Calculated properties

1. As2GaIn3N2 in P-4m2, tetragonal: DFT-r2SCAN near-Fermi-level density of states (DOS, window half-width ≈ 0.4 eV) 0.122 states/eV per atom
2. MgIr2Si in Fm-3m, neutral Ir-on-Mg antisite, 32-atom cell: DFT-r2SCAN near-Fermi-level density of states (DOS, window half-width ≈ 0.4 eV) 0.371 states/eV per atom
3. CoPd in P3m1, trigonal, Fe_Co center (site 1 of 4), doped with 6.25% iron: DFT-PBEsol near-Fermi-level density of states (DOS, window half-width ≈ 0.4 eV) 1.019 states/eV per atom, spin polarization ratio near the Fermi energy -61.34 %, total spin magnetic moment of the cell 34.78 μB, maximum site-projected spin moment 2.927 μB
4. Ga7AsSb6 in R3m: DFT-PBE near-Fermi-level density of states (DOS, window half-width ≈ 0.4 eV) 0.049 states/eV per atom
5. HfS2Se2Te2Zr2 in C2, monoclinic, Ta_Zr center (site 1 of 2), 1 in every 6 substituted: r²SCAN+D3(BJ) near-Fermi-level density of states (DOS, window half-width ≈ 0.4 eV) 0.250 states/eV per atom
6. HfN3TiZr in P3m1, trigonal, substitutional vanadium on the Ti site, 1 in every 4 substituted: DFT-PBE near-Fermi-level density of states (DOS, window half-width ≈ 0.4 eV) 0.375 states/eV per atom
7. HfN3TiV in P3m1, trigonal, Vac_Hf^{0} center, 24 atoms/cell: DFT (LDA) near-Fermi-level density of states (DOS, window half-width ≈ 0.4 eV) 0.411 states/eV per atom
8. BaPtSi3 in I4mm, tetragonal, V_Ba^{0} center, 25 atoms/cell: LAK (remark: doubtful: the average over energy may be far from the value at the Fermi level itself, and can even change the other way) near-Fermi-level density of states (DOS, window half-width ≈ 0.4 eV) 0.329 states/eV per atom
9. bcc vanadium, neutral native vanadium interstitial, 32 atoms/cell: DFT-PBE near-Fermi-level density of states (DOS, window half-width ≈ 0.4 eV) 1.327 states/eV per atom
10. Ge4HfSi4Ti2Zr in C2, monoclinic: LAK near-Fermi-level density of states (DOS, window half-width ≈ 0.4 eV) 0.316 states/eV per atom
11. BaNb2O6Sr in Fm-3m, cubic, La_Sr center, 1 in every 4 substituted: DFT-PBE (remark: doubtful) near-Fermi-level density of states (DOS, window half-width ≈ 0.4 eV) 0.313 states/eV per atom
12. AlN4Ti3 in P3m1, trigonal: DFT-PBEsol near-Fermi-level density of states (DOS, window half-width ≈ 0.4 eV) 0.544 states/eV per atom
13. In3Na5O4 in Pmm2, orthorhombic: DFT-r2SCAN near-Fermi-level density of states (DOS, window half-width ≈ 0.4 eV) 0.116 states/eV per atom
14. CSi9 in I-4m2, tetragonal, V_C^{0} center, 50 atoms/cell: GFN1-xTB (tight binding) near-Fermi-level density of states (DOS, window half-width ≈ 0.4 eV) 0.175 states/eV per atom
15. STaTe in I-4m2, tetragonal, V_S^{0} center, 24 atoms/cell: DFT-PBE (remark: doubtful) near-Fermi-level density of states (DOS, window half-width ≈ 0.4 eV) 0.655 states/eV per atom
16. CHfN2Nb2 in P-3m1, trigonal, Si_C center, 1 in every 4 substituted: DFT-PBEsol near-Fermi-level density of states (DOS, window half-width ≈ 0.4 eV) 0.355 states/eV per atom